Calculated properties

Ni₂AgCuIn₂ (Amm2)
functional: GGA-PBEsol
a-axis length: 4.210 Å
unit-cell edge length b: 5.424 Å
lattice constant c: 8.920 Å
ρ: 8.452 g/cm^3
average nearest-neighbour interatomic distance: 2.521 Å

Cs₂ClBr (P4mm), (001)-plane biaxial strain: -0.5%
functional: GGA-PBE
a-axis length: 4.271 Å
lattice constant c: 25.85 Å
ρ: 4.026 g/cm^3
average nearest-neighbour interatomic distance: 3.696 Å
minimum first-shell coordination distance d_min of Br: 3.748 Å
distance from Br to its farthest first-shell neighbor: 3.752 Å

W₂GeSi₃ (Cm), (001)-plane biaxial strain: -3.6%
functional: GGA-PBE
a-axis length: 8.302 Å
unit-cell edge length b: 3.142 Å
lattice constant c: 6.613 Å
ρ: 10.84 g/cm^3
average nearest-neighbour interatomic distance: 2.568 Å
minimum first-shell coordination distance d_min of Ge: 2.574 Å

Pb₂STe (C2/m)
functional: GGA-PBEsol
a-axis length: 7.517 Å
unit-cell edge length b: 13.22 Å
lattice constant c: 7.544 Å
ρ: 8.097 g/cm^3
average nearest-neighbour interatomic distance: 2.980 Å
cell angle beta (conventional cell): 109.6 degrees